DFT results

crystal & space group & theory & result \\
\hline
Cr4SnSe8 & F-43m & r²SCAN & ⟨μ_spin(Cr)⟩ including induced moments 2.97 μB \\
CoVSe4 & Cm & HSE06 & theoretical band gap Eg 0.0 eV \\